Computed values

Formula	Theory	Remark	Result
Fm-3m LaP(100) on Pca21 PtGeSe(010)	r2SCAN+rVV10 with HSE06 band edges	-	valence band offset (LaP relative to PtGeSe) 0.737 eV; conduction band offset (LaP relative to PtGeSe) -0.0862 eV
P4/nmm SrHCl(001) on I4/mmm Ca4Sb2O(001)	r2SCAN+rVV10 with HSE06 band edges	-	valence band offset (SrHCl relative to Ca₄Sb₂O) -3.28 eV; conduction band offset (SrHCl relative to Ca₄Sb₂O) 0.396 eV
Li₂S(111)/Sr₂Si(100) interface	r2SCAN+rVV10 with HSE06 band edges	-	valence band offset (Li₂S relative to Sr₂Si) -3.08 eV; conduction band offset (Li₂S relative to Sr₂Si) 0.451 eV
Ga₂AsP(112) [zincblende (110)]/Si(100) interface, lattice match 4	r2SCAN+rVV10 with HSE06 band edges	-	valence band offset (Ga₂AsP relative to Si) -0.0793 eV; conduction band offset (Ga₂AsP relative to Si) 0.565 eV
GeS(001)/CdP₂(100) interface	r2SCAN+rVV10 with HSE06 band edges	-	valence band offset (GeS relative to CdP₂) 0.269 eV; conduction band offset (GeS relative to CdP₂) -0.160 eV
C2/c BiVO4(11-1) on P63/mmc AgAlO2(11-20), fit 2	r2SCAN+rVV10 with HSE06 band edges	-	valence band offset (BiVO₄ relative to AgAlO₂) -0.645 eV; conduction band offset (BiVO₄ relative to AgAlO₂) -0.382 eV
Pnnm PtO2(110) on P21/c TaON(11-1)	r2SCAN+rVV10 with HSE06 band edges	-	valence band offset (PtO₂ relative to TaON) -0.0110 eV; conduction band offset (PtO₂ relative to TaON) -0.975 eV
CdO(100)/CdTe(100) interface	r2SCAN+rVV10 with HSE06 band edges	-	valence band offset (CdO relative to CdTe) -0.952 eV; conduction band offset (CdO relative to CdTe) -1.37 eV
Si₂CN₄(100)/KI(100) interface	r2SCAN+rVV10 with HSE06 band edges	-	valence band offset (Si₂CN₄ relative to KI) -1.11 eV; conduction band offset (Si₂CN₄ relative to KI) -0.0566 eV
NaHoS₂(101̄4)/SrTiO₃(100) interface	r2SCAN+rVV10 with HSE06 band edges	4f levels left out	valence band offset (NaHoS₂ relative to SrTiO₃) 1.74 eV; conduction band offset (NaHoS₂ relative to SrTiO₃) 1.52 eV
Cu₃NbS₄(110)/Ba₃W₂O₉(112̄3) interface	r2SCAN+rVV10 with HSE06 band edges	-	valence band offset (Cu₃NbS₄ relative to Ba₃W₂O₉) 2.65 eV; conduction band offset (Cu₃NbS₄ relative to Ba₃W₂O₉) 0.302 eV
AlN(101̄0)/Na₂PtO₂(011) interface	r2SCAN+rVV10 with HSE06 band edges	-	valence band offset (AlN relative to Na₂PtO₂) 0.201 eV; conduction band offset (AlN relative to Na₂PtO₂) 2.66 eV